First-principles data

## trigonal B2Ca3GePd9 [No. 147]
SOGGA results
density of states N(E) averaged over approximately E_F ± 0.4 eV: 0.337 states/eV per atom

## tetragonal Au2Y(001) surface [No. 139], d_slab = 8.9 Å
r2SCAN+SOC results
remark: doubtful: it includes the strain energy of another functional's geometry
specific surface energy: 1.39 J/m2

## Ru2NiCuAl2 [P4mm], neutral Ni vacancy, 24-atom cell
HSEsol results
density of states N(E) averaged over approximately E_F ± 0.4 eV: 0.632 states/eV per atom

## tetragonal GaI5Rb4(100) surface [No. 79], d_slab = 5.6 Å
SG4 results
remark: doubtful: it includes the strain energy of another functional's geometry
specific surface energy: 0.09 J/m2

## orthorhombic Co2Y6Zn [No. 71], point defect Hf_{Y} (13-fold site), sublattice concentration 1/24
SG4 results
density of states N(E) averaged over approximately E_F ± 0.4 eV: 1.033 states/eV per atom

## tetragonal AlGa2Ta [No. 139]
r²SCAN results
a: 3.808 Å
c-axis length: 8.530 Å
ρ_calc: 9.326 g/cm³
average nearest-neighbor distance ⟨d_NN⟩: 2.693 Å
separation of the closest pair of atoms: 2.693 Å

## trigonal Ag6Ba2Sr [No. 162]
optB88-vdW results
density of states N(E) averaged over approximately E_F ± 0.4 eV: 0.403 states/eV per atom

## InAl4P2Sb3 [Cm]
PET-MAD-S 1.6+D3(BJ) (machine-learned potential) results
isotropic aggregate V_S: 2.773 km/s
Debye temperature derived from elastic moduli: 310.5 K

## rhombohedral Mo3N2(10-11) surface [No. 166], d_slab = 7.3 Å
SevenNet-0 (machine-learned potential) results
specific surface energy: 1.64 J/m2

## hexagonal CoIn8(10-10) surface [No. 189], d_slab = 20.2 Å
LDA results
density of states N(E) averaged over approximately E_F ± 0.2 eV: 0.563 states/eV per atom

## Mg3Cd5Si4 [P-43m]
MS-PBEl results
E_form: 0.10 eV per atom

## monoclinic Ca4IrZn [No. 15]
HSE06 results
density of states N(E) averaged over approximately E_F ± 0.4 eV: 0.459 states/eV per atom

## MgSc2Al9 [P4/mmm], Hf substituting for Sc, 1 in 8
PBEsol results
energy of substitution: 0.29 eV

## tetragonal In2PdZr [No. 123]
SCAN+rVV10 results
density of states N(E) averaged over approximately E_F ± 0.4 eV: 0.418 states/eV per atom

## tetragonal Nb4Pt3Rh(110) surface [No. 123], d_slab = 7.9 Å
PBEsol results
workfunction: 4.57 eV

## tetragonal HfNbSn(100) surface [No. 139], d_slab = 6.0 Å
r²SCAN results
specific surface energy: 2.04 J/m2

## orthorhombic CrRh(100) surface [No. 65], d_slab = 11.4 Å
mBEEF results
density of states N(E) averaged over approximately E_F ± 0.2 eV: 1.350 states/eV per atom

## monoclinic Li2NbO3(010) surface [No. 12], d_slab = 4.4 Å
r²SCAN results
ionization energy: 4.96 eV

## Chevrel-phase Mo6S8Y, point defect Y_{i}^{0}, 30-atom cell, chemical potentials of the pure elements
HSE06 results
remark: doubtful: it includes the strain energy of another functional's geometry
E_f: -1.73 eV

## InSSc2, (11-20) surface slab, ≈9-Å-thick layer with the outermost S substituted by Te, indices in the ordered crystal's lattice basis
HSE06 results
density of states N(E) averaged over approximately E_F ± 0.2 eV: 0.515 states/eV per atom

## tetragonal Co2LaO5Sr [No. 123]
HSE06 results
density of states N(E) averaged over approximately E_F ± 0.4 eV: 0.056 states/eV per atom
spin polarization P close to the Fermi level: 17.43 %
largest atomic spin magnetic moment: 2.829 Bohr magnetons

## tetragonal Pb7S5Se2 [No. 139], point defect V_{Se}^{0}, 28-atom cell, chemical potentials of the pure elements
LDA results
remark: doubtful: it includes the strain energy of another functional's geometry
E_f: 2.09 eV

## triclinic Cu11LaNi [No. 2], point defect V_{Cu}^{0} (next to 9 Cu, 2 La and 1 Ni), 26-atom cell, chemical potentials of the pure elements
PBEsol results
E_f: 1.20 eV

## rhombohedral AsGa5N4 [No. 160], point defect O_{i}^{0}, 30-atom simulation cell
PBEsol results
density of states N(E) averaged over approximately E_F ± 0.4 eV: 0.059 states/eV per atom

## hcp Rb [P63/mmc], neutral Rb interstitial, 36-atom cell, from the pure elements
PBEsol results
E_f: 0.63 eV

## Zr4MnRh3 [P4/mmm]
r²SCAN results
a: 3.274 Å
c-axis length: 12.86 Å

## Po3Bi2 [R-3m], sheet, 1 layer
PBEsol+D3 results
calculated minimum vertical band gap: 0.595 eV

## tetragonal BaPRu(101) surface [No. 129], d_slab = 14.9 Å
PBEsol results
workfunction: 3.22 eV

## tetragonal Co2Hf2In [No. 127]
MS-PBEl results
density of states N(E) averaged over approximately E_F ± 0.2 eV: 0.803 states/eV per atom

## La2Pd3AgP4 [P-4m2], As substituting for P (site 3 of 3), 25% As
r²SCAN results
a: 4.390 Å
c-axis length: 9.814 Å
mean distance between the dopant and its 5 nearest neighbours: 2.633 Å
relative change in mean atomic volume: 2.399 %

## tetragonal Cd2InNaS4(100) surface [No. 121], d_slab = 12.1 Å
HSE06 results
specific surface energy: 0.56 J/m2

## L12 TiPt3 [Pm-3m], Rh substituting for Pt, 1 in 24
r²SCAN results
a: 3.916 Å
mean distance between the dopant and its 12 nearest neighbours: 2.749 Å
relative change in mean atomic volume: -0.374 %